DFT-LDA run on IrBaGe(100) slab (space group P4/nmm), 8.4 Å film (remark: doubtful) finished: density of states within about 0.2 eV of the Fermi energy = 0.427 states/eV per atom
vdW-DF2 run on NiEuSi2(001) slab (space group Cmcm), 4.0 Å film (remark: not the ground state) finished: density of states within about 0.2 eV of the Fermi energy = 1.448 states/eV per atom, spin polarization near the Fermi level = 47.65 %, maximum spin magnetic moment on a single atom = 6.537 μB
HSE run on Nb5Ta4(100) slab (space group I4/mmm), 19.7 Å film finished: density of states within about 0.2 eV of the Fermi energy = 0.846 states/eV per atom
vdW-DF3-opt1 run on RhSb (space group Pnma), (001) surface, 15.8 Å film finished: density of states within about 0.2 eV of the Fermi energy = 0.430 states/eV per atom
AM05 run on Au4Ni (space group I4/m) finished: density of states within about 0.2 eV of the Fermi energy = 0.519 states/eV per atom
HISS run on CoIr2Ti4 (space group R-3m) finished: density of states within about 0.2 eV of the Fermi energy = 0.407 states/eV per atom, spin polarization near the Fermi level = 35.30 %, maximum spin magnetic moment on a single atom = 1.846 μB
GGA-PBEsol run on SmSF(100) slab (space group P4/nmm), 3.9 Å film finished: density of states within about 0.2 eV of the Fermi energy = 2.547 states/eV per atom, spin polarization near the Fermi level = 100 %, maximum spin magnetic moment on a single atom = 5.109 μB
r²SCAN run on Cu2SrAsSb(100) slab (space group P4/nmm), 6.6 Å film finished: density of states within about 0.2 eV of the Fermi energy = 0.447 states/eV per atom
PBEsol+SOC run on CuNi5(110) slab (space group P4/mmm), 3.5 Å film finished: density of states within about 0.2 eV of the Fermi energy = 1.719 states/eV per atom, maximum spin magnetic moment on a single atom = 0.714 μB, maximum magnitude of the site-projected orbital moment = 0.074 μB
optB86b-vdW run on NbScSi (space group P4/nmm) finished: density of states within about 0.2 eV of the Fermi energy = 0.987 states/eV per atom
r²SCAN run on WTaC2(11-20) slab (space group P-6m2), 4.4 Å film finished: density of states within about 0.2 eV of the Fermi energy = 0.530 states/eV per atom
GGA-PBEsol run on Cu2HgGeSe2Te2 (space group Fmm2), (110) surface, 14.9 Å film finished: density of states within about 0.2 eV of the Fermi energy = 0.247 states/eV per atom
HSE run on SnNiPd, (010) thin film, about 9 Å thick (on the ordered crystal's own axes) finished: density of states within about 0.2 eV of the Fermi energy = 0.397 states/eV per atom
GGA-PBEsol run on orthorhombic CuSrO2(100) slab, 8.9 Å film finished: density of states within about 0.2 eV of the Fermi energy = 0.256 states/eV per atom
HSE12s run on V4Mo (space group R-3m), (0001) surface, 13.0 Å film finished: density of states within about 0.2 eV of the Fermi energy = 1.046 states/eV per atom
MS-PBEl run on ZnCuAs(110) slab (space group F-43m), 10.1 Å film finished: density of states within about 0.2 eV of the Fermi energy = 0.255 states/eV per atom
r²SCAN-L run on In5NiRh4 (space group P4/mmm) finished: density of states within about 0.2 eV of the Fermi energy = 0.449 states/eV per atom
GGA-PBEsol run on Al2GaPdRh2Hf3(010) slab (space group Amm2), 6.2 Å film finished: density of states within about 0.2 eV of the Fermi energy = 1.039 states/eV per atom
rev-vdW-DF2 run on RhIr(001) slab (space group Pmmn), 10.8 Å film finished: density of states within about 0.2 eV of the Fermi energy = 1.302 states/eV per atom
GGA-PBEsol run on AgDyTe2(001) slab (space group P-421m), 4.7 Å film (remark: doubtful) finished: density of states within about 0.2 eV of the Fermi energy = 2.093 states/eV per atom
HSE run on InTiHf3(001) slab (space group Cmcm), 8.7 Å film finished: density of states within about 0.2 eV of the Fermi energy = 0.736 states/eV per atom
HSE run on Sn2Mg2Ca2Ba (space group R-3m) finished: density of states within about 0.2 eV of the Fermi energy = 0.188 states/eV per atom
DFT-LDA run on ZrTiCu (space group P4/nmm) finished: density of states within about 0.2 eV of the Fermi energy = 0.708 states/eV per atom
DFT-LDA run on MnP-type FeAs (remark: not the ground state) finished: density of states within about 0.2 eV of the Fermi energy = 0.819 states/eV per atom, spin polarization near the Fermi level = -64.66 %, maximum spin magnetic moment on a single atom = 0.554 μB [expt.: ordered moment = 0.5 μB (MnP type, for Fe, double helix magnetic order)]
r²SCAN+rVV10 run on Zr2Si(100) slab (space group I4/mmm), 5.8 Å film finished: density of states within about 0.2 eV of the Fermi energy = 1.033 states/eV per atom
r²SCAN run on GaPtSi(100) slab (space group P4/nmm), 10.2 Å film (remark: doubtful) finished: density of states within about 0.2 eV of the Fermi energy = 0.393 states/eV per atom
HSE run on RuHf2Ge2(100) slab (space group P4/mbm), 12.8 Å film finished: density of states within about 0.2 eV of the Fermi energy = 0.417 states/eV per atom
v2-sregTM run on Nb2HfCN2(110) slab (space group I4mm), 8.9 Å film finished: density of states within about 0.2 eV of the Fermi energy = 0.350 states/eV per atom
GGA-PBEsol run on Sc6Sb3AsSe2 (space group C2/m), (010) surface, 5.9 Å film finished: density of states within about 0.2 eV of the Fermi energy = 0.607 states/eV per atom
GGA-PBEsol run on AlZnIr2 (space group Fm-3m) finished: density of states within about 0.2 eV of the Fermi energy = 0.263 states/eV per atom, mean magnitude of the group velocity on the Fermi surface = 9.248 10⁵ m/s
r²SCAN run on AlAu4Pd(010) slab (space group Amm2), 8.0 Å film finished: density of states within about 0.2 eV of the Fermi energy = 0.401 states/eV per atom
optB86b-vdW run on RuTa5(110) slab (space group C2/m), 9.2 Å film finished: density of states within about 0.2 eV of the Fermi energy = 0.849 states/eV per atom